Calculated properties

We ran r2SCAN on Y2Rh4AlGe3 in P-4m2, No. 115 and found that its interband contribution to ε2 at 3 eV is 10 and its interband contribution to ε2 at 5 eV is 6.9.